First-principles data

| Compound | Space group | Functional | Elastic modulus C44 [GPa] | Polycrystalline Poisson's ratio ν (Hill average) | Longitudinal sound velocity v_l (polycrystalline) [km s⁻¹] | Speed of sound (shear waves, polycrystal) [km s⁻¹] | Elastic-constant Debye temperature T_D [K] |
|---|---|---|---|---|---|---|---|
| Cd5S4Te | I-4 | Stillinger-Weber (force field) | 40.24 | 0.242 | 4.506 | 2.628 | 291.2 |
| Cd2ZnSe2Te | P3m1 | Stillinger-Weber (force field) | 26.56 | 0.279 | 4.004 | 2.216 | 242.2 |